scalar-relativistic r2SCAN gives a pair of neutral In and W atoms in vacuum (lowest state identified, negative values mean the tungsten end is negative) a permanent dipole moment (PDM) at R = 1.5 Å of 2.79 D, a permanent dipole moment (PDM) at R = 1.6 Å of 2.39 D, a permanent dipole moment (PDM) at R = 1.8 Å of 1.54 D, a permanent dipole moment (PDM) at R = 2 Å of 0.99 D, a permanent dipole moment (PDM) at R = 2.2 Å of 1.08 D and a permanent dipole moment (PDM) at R = 2.4 Å of 0.35 D.
ωB97M-V without VV10//ωB97X-D3(BJ) predicts that gaseous Al(SiH3)3 (name: tris(silyl)aluminium) has a permanent electric dipole moment of 0.09 D.
ωB97M-V without VV10//ωB97X-D3(BJ) gives gaseous InMe(OEt) (name: ethoxo(methyl)indium) a permanent electric dipole moment of 1.59 D.
ωB97X-D3(BJ) gives gaseous TiCl3 a magnitude of the dipole moment of 0.00 D.
ωB97M-V without VV10//ωB97X-D3(BJ) predicts that gaseous NiCl2(OH2) (name: aquadichloronickel) has a permanent electric dipole moment of 4.02 D.
PBE0-D3(BJ) predicts that gaseous Co(allyl)(CO)3 has a total dipole moment of 2.04 D, an energy of the highest-lying occupied molecular orbital of -6.67 eV, a calculated E_LUMO − E_HOMO of 5.75 eV, a ZPE of 255.3 kJ/mol, a standard-state entropy at 298 K of 425 J/(mol K) and a strongest infrared absorption peak, harmonic wavenumber of 2111 cm-1.
ωB97X-D3(BJ) gives gaseous Zr(SiH2Cl)Cl3 a magnitude of the dipole moment of 2.60 D.
ωB97M-V without VV10//ωB97X-D3(BJ) predicts that gaseous GeMe2F2 (name: difluorodimethylgermane) has a permanent electric dipole moment of 3.57 D.
ωB97M-V without VV10//ωB97X-D3(BJ) predicts that gaseous GeMe(SiH3) (name: methyl(silyl)germanium) has a permanent electric dipole moment of 0.97 D.
rev-vdW-DF2 gives gaseous ZrBr4 (from the crystal with space group Pa-3, 8 formula units per primitive cell, hypothetical packing copied from the Ti analogue) a dipole moment magnitude of 0.00 D, a lowest harmonic wavenumber of 59 cm-1 and an average zirconium–bromine bond length of 2.476 angstrom.
ωB97M-V without VV10//ωB97X-D3(BJ) gives gaseous Co(O2CH) (name: (formato)cobalt) a permanent electric dipole moment of 2.86 D.
PBE0-D3(BJ) predicts that gaseous TaCl3(NH2)2 has a total dipole moment of 2.58 D, an energy of the highest-lying occupied molecular orbital of -8.11 eV, a calculated E_LUMO − E_HOMO of 5.13 eV, a ZPE of 144.5 kJ/mol, a standard-state entropy at 298 K of 412 J/(mol K) and a strongest infrared absorption peak, harmonic wavenumber of 514 cm-1.
PBE0-D3(BJ) gives gaseous GaH2(OMe) a total dipole moment of 1.14 D, an energy of the highest-lying occupied molecular orbital of -7.87 eV, a calculated E_LUMO − E_HOMO of 6.61 eV, a ZPE of 144.8 kJ/mol, a standard-state entropy at 298 K of 303 J/(mol K) and a strongest infrared absorption peak, harmonic wavenumber of 623 cm-1.
scalar-relativistic r2SCAN gives an isolated pair of neutral Si and V atoms (lowest electronic state found, positive if the V end is positive) a permanent dipole moment (PDM) at R = 1 Å of 2.87 D, a permanent dipole moment (PDM) at R = 1.1 Å of 3.14 D, a permanent dipole moment (PDM) at R = 1.2 Å of 3.22 D, a permanent dipole moment (PDM) at R = 1.3 Å of 1.23 D, a permanent dipole moment (PDM) at R = 1.4 Å of 0.36 D and a permanent dipole moment (PDM) at R = 1.5 Å of 0.98 D.
ωB97X-D3(BJ) predicts that gaseous Ta(OOH)Cl4 has a magnitude of the dipole moment of 1.57 D.
scalar-relativistic r2SCAN gives a pair of neutral He and Sb atoms in vacuum (lowest state identified, negative values mean the antimony end is negative) a permanent dipole moment (PDM) at R = 2.4 Å of -0.74 D, a permanent dipole moment (PDM) at R = 2.6 Å of -0.52 D, a permanent dipole moment (PDM) at R = 2.8 Å of -0.36 D, a permanent dipole moment (PDM) at R = 3 Å of -0.25 D and a permanent dipole moment (PDM) at R = 3.25 Å of -0.15 D.